compound, symmetry, case, method, remark, result
bare Al(100), -, "recoil ejection of Al from the surface, kick along the outward normal to the Al atom, which has 8 Al-Al bonds to the surface and is outermost, 1.27 nm² cell at 0 K", r²SCAN, -, "mean length of its Al-Al bonds to the surface (before the kick) 2.83 Å; QTAIM charge of the kicked Al atom prior to the kick 0.03 e; avg. Bader charge (bonded Al neighbors, pre-kick) 0.00 e"
gas-phase reaction Te(NEtMe)2 → Te(NEtMe) + NEtMe, -, -, a collision-limit estimate on ωB97M(2)//PBE0-D3(BJ), not checked against measurements, "upper-bound log10 k(p→∞) at 200 °C, with k in s⁻¹ 1.0; upper-bound log10 k(p→∞) at 300 °C, with k in s⁻¹ 4.4; upper-bound log10 k(p→∞) at 400 °C, with k in s⁻¹ 6.8"
amorphous InGaZnO4 (cooled at 270 K/ps), -, "O atom (bonded to 1 Ga and 3 Zn; 3.24 Å from the defect) at an O vacancy (charge 0; the missing O was bonded to 2 In and 2 Zn; nearest metals Zn at 1.7 Å, In at 1.9 Å, In at 2.1 Å, Zn at 2.6 Å and Zn at 3.2 Å)", HSE06 on r²SCAN geometries, such values missed their lab check; a learned potential made the glass, oxygen-17 quadrupolar coupling C_Q 2.75 MHz
"β-Si3N4(0001), surface coverage 6.0 NH2 nm⁻² and 6.0 NH nm⁻²", -, "reaction N-SiCl3* + N2H4 → N-SiCl2(NHNH2)* + HCl (co-reactant's ligand exchange; following N-H* + SiCl4 → N-SiCl3* + HCl; the grafted Si is bonded to one NH of the surface), 1.50 nm² slab cell", rev-vdW-DF2//r²SCAN+rVV10, r2SCAN+rVV10 missed its lab check on barriers; other bonds change too, "ΔE‡_rev (adsorbed products) 0.83 eV; maximum uphill energy along the full pathway through desorption, from any state to any later one 1.07 eV"
bare (110) face of molybdenum, -, "full inhibitor layer of (dimethylamino)trimethylsilane (bound by SiMe3(NMe2) → SiC5H14N* + ½ H2), A = 1.54 nm², θ = 2.0 molecules nm⁻²", r²SCAN+rVV10, -, "largest opening diameter after removal of the most weakly bound molecule 7.2 angstrom; A_vdW/A_surface, with A_vdW the area covered by the molecules' van der Waals spheres 0.82; maximum opening diameter 1.9 angstrom; mean height of the topmost atoms of the molecules above the surface 5.5 angstrom"
alpha-germanium selenide, Pnma, "Al_Ge defect, each chemical potential set to the energy per atom of the pure element", r²SCAN+rVV10 with HSE06 band edges, not checked against measurements, E_form (EF at midgap) -0.25 eV; preferred defect charge q with the electron chemical potential at mid-gap 0.00 e
MgF2(110), -, "reaction Mg* + 2 F* + Ga(NMe2)3(g) → Mg vacancy + MgF(NMe2)(g) + GaF(NMe2)2(g) at a top Mg atom (originally bonded to 5 F), 1.58 nm² cell", ωB97M-V//r²SCAN+rVV10, r2SCAN+rVV10 missed its lab check on which materials etch, "overall reaction energy, normalized per atom removed 6.68 eV"
amorphous Ga-Zn oxide (Ga:Zn = 1:2), -, "O atom (bonded to 2 Ga and 1 Zn; 2.92 Å from the defect) at an O vacancy holding two H (charge 0; as two H on metals; the missing O was bonded to 2 Ga and 1 Zn; nearest metals Ga at 1.8 Å, Zn at 2.0 Å, Zn at 2.5 Å, Zn at 2.6 Å and Zn at 3.5 Å)", HSE06 on r²SCAN geometries, such values missed their lab check; a learned potential made the glass; includes a lasting rearrangement of the glass, oxygen-17 quadrupolar coupling C_Q 5.45 MHz
bare (0001) surface of α-Al2O3, -, "surface Al atom (bonded to 3 O, and to Cl of the adsorbate; 0.5 Å above the adsorbate-free surface's top heavy atom) beside reacted SiMeCl3 (split into CH3Cl2Si (on Al and O) and Cl (on Al)), adsorbate coverage of 0.73 per nm²", r²SCAN ΔSCF on r²SCAN+rVV10 geometries, "its lab check passed, but had no case like this; its calibration, in a metal, may not carry over; other products may be lower", "Al 2p3/2 BE (vs. E_vac of the adsorbate-free surface, one-point calibration to experiment) 77.90 eV"
"free-standing HfO2 slab (parent phase: polar orthorhombic Pca21, orientation: (001), cation layers: 6)", -, "ε_biaxial = -1.5%, 1 OH⁻(ads) on P+ and 1 H⁺(ads) on P− per cell of area 25 Å², polar axis ∥ [001]", PBEsol on r²SCAN+rVV10 geometries, "not checked against measurements; rough, as the bare film leaves this phase", "reaction energy relative to the bare film per pair of charges added to the surfaces, with uptake of H2O (negative if favorable) -0.713 eV"
single C atom inserted into amorphous TaN, -, "zero-point energy omitted, average of the model structures", RPBE on rescaled r²SCAN geometries, "not checked against measurements; a most stable site has a host atom moved to another place, and a lower one may have been missed; leaves out a cell with no converged saddle; for H in metallic glasses such barriers are mostly above the measured ones; a learned potential made the glass", Ea for diffusion 3.55 eV
amorphous indium zinc oxide with an atomic In:Zn ratio of 1:1, -, "O atom (bonded to 3 In and 1 Zn; 3.43 Å from the defect) at interstitial H (charge +1; as a hydroxyl; nearest metals Zn at 2.5 Å, Zn at 2.6 Å, Zn at 2.6 Å, Zn at 2.7 Å and Zn at 2.7 Å)", r²SCAN, "not checked against measurements; a learned potential made the glass; the structure isn't a minimum in HSE06; includes a lasting rearrangement of the glass; without the cell's charged background, about 0.2 eV higher per unit of positive charge; with the core hole its sign may differ", initial-state O 1s core-level binding energy shift relative to the O average in the defect-free film -0.05 eV; initial-state oxygen 1s core-electron binding energy minus that of the same atom without the defect -0.01 eV
Al2O3/4H-SiC(0001) stack, -, Si atom (bonded to 4 C at 1.86 to 1.95 Å; 1.5 Å into the 4H-SiC from the interface at the C face (000-1) of 4H-SiC) in a stack, PBEsol ΔSCF on HSE06 geometries, atoms' shifts narrowly missed their lab check; one small model of the interface; the frozen core made Si's shifts 12% too large in test molecules, core-level shift (CLS) of Si 2p from its mean binding energy at interior sites of the 4H-SiC -0.10 eV; initial-state shift of the silicon 2p binding energy from its mean value inside the 4H-SiC -0.15 eV; screening contribution to the Si 2p binding energy shift relative to the average in the 4H-SiC interior 0.05 eV
gas-phase reaction S(OtBu)2 → S(OH)(OtBu) + Me2C=CH2, -, -, transition-state theory on ωB97M(2)//PBE0-D3(BJ), not checked against measurements, lg(k∞/s⁻¹) at T = 200 °C -10.5; lg(k∞/s⁻¹) at T = 300 °C -6.2; lg(k∞/s⁻¹) at T = 400 °C -3.1
the aqueous cleavage of the Si-Cl bond of SiCl(OH)2-Cl by HF, -, "3 further explicit waters, etchant at 1 mol/L, associative path", DLPNO-CCSD(T)/CBS//B3LYP-D4 plus ωB97M-V/SMD solvation, this method missed its lab check, "Gibbs free energy of the reactant complex relative to the separated reactants at 25 °C 21.1 kJ/mol; relative Gibbs free energy of TS1 (Si-F bond forming and 2 H transfers, 25 °C, separated reactants set to zero) 54.2 kJ/mol; ΔG(INT) vs. separated reactants (adduct, 25 °C) 4.3 kJ/mol; free energy of the second transition state (Si–Cl bond breaking) relative to the isolated reactants at 25 °C 6.6 kJ/mol; ΔG(separated reactants → product complex) at 25 °C -29.6 kJ/mol"
atomic Al adsorbed on the Y-terminated (100) surface of Al2Y (Strukturbericht C15), -, "unreconstructed surface, lowest-energy termination", GGA-PBEsol, not checked against measurements; this ideal face wouldn't be stable in equilibrium, "E_form^eff (T = 300 °C, vs. bulk crystal at exact stoichiometry) 0.26 eV"
aqueous reaction with reactants NH3 and SiH(SiH3)3 and products SiH(NH2)(SiH3)2 and SiH4, -, "1 M in pure H2O, no dissociation, no explicit solvent waters", DLPNO-CCSD(T)/CBS//B3LYP-D4 plus ωB97M-V/SMD solvation, checked against only a few measurements, Gibbs free energy of reaction at 25 °C -18.1 kJ/mol
Co substituting for Al at the Σ5 (310)[001] symmetric tilt grain boundary in CsCl-type NiAl, -, "substituting for Al 1.3 Å from the boundary plane, one solute atom per 0.78 nm²", r²SCAN, not checked against measurements, E_seg relative to a substitutional site in bulk NiAl (negative if bound) -0.36 eV
NF3 on alpha-cristobalite SiO2(101) bearing 4.9 surface Si-CH3 groups per nm², -, 0.61 intact molecules per nm², r²SCAN+rVV10, "at best metastable, as a reacted form is lower in r2SCAN+rVV10", nearest nonbonded approach of adsorbate N to surface H 2.66 angstrom; largest change in F–N bond distance upon adsorption 0.005 angstrom
"SiH3(NMe2) adsorbed on Si0.5Ge0.5(100), with OH on each dimer's Si and H on its Ge, on alternate sides of the row", -, 0.82 intact molecules per nm², r²SCAN+rVV10, one random arrangement of the alloy, net atoms-in-molecules (Bader) charge on the adsorbate 0.06 e; adsorption-induced vacuum level shift -0.33 eV
"HF-adsorbed Ge(100) (θ = 4.7 HF/nm², clean starting surface: p(2×2), buckled dimers)", -, lateral cell area of 1.28 nm², r²SCAN+rVV10, "a rebuilt layer, which a real surface needn't reach; this method missed its lab check on level shifts", "vacuum-level shift ΔE_vac from the unmodified surface, with the slab-interior potential as reference 0.47 eV"
antipolar Pbca-HfO2 with 3.12% of the host cations replaced by strontium and 1.56% of the oxygen sites left vacant to compensate, -, "film constrained in plane to the (111) net of the polar phase, biaxially strained by -3%, own lowest-energy orientation, alloy modeled by one Hf31SrO63 SQS", r²SCAN, not checked against measurements, smallest of the three pseudocubic lattice parameters 4.965 angstrom; intermediate pseudo-cubic cell parameter 5.041 angstrom; longest pseudocubic axis 5.186 angstrom
bare (111) face of copper, -, "reaction [C2F3O2]* + HfCp(NMe2)3 → NMe2* + [C2F3O2]Hf(C5H5)(NMe2)2* (HfCp(NMe2)3 = (cyclopentadienyl)tris(dimethylamido)hafnium) at a full inhibitor layer of CF3COOH (bound by CF3COOH → C2O2F3* + ½ H2; 6.1 per nm²), lateral cell area: 1.48 nm²", rev-vdW-DF2//r²SCAN+rVV10, "not checked against measurements; a surface atom is drawn up, over an unknown barrier; an unconfirmed saddle; its electronic state is in doubt", ETS − E(separated reactants) 1.18 eV
reaction cyclo[CH2CHCHCHCHCH]* → C6H6* + H* on Rh(111) precovered with 7.9 CO per nm², -, simulation cell of 1.01 nm² in the surface plane, harmonic transition-state theory on r²SCAN+rVV10//rev-vdW-DF2, the same calculation in rev-vdW-DF2 missed its lab check on clean surfaces' barriers; the slab's lower magnetic state isn't used, "log10(kf/s⁻¹) at 200 °C 10.6; log10(kf/s⁻¹) at 300 °C 11.1; log10(kf/s⁻¹) at 400 °C 11.4; log10 of the reverse rate constant in s⁻¹ at 300 °C, per site at unit coverages 3.6"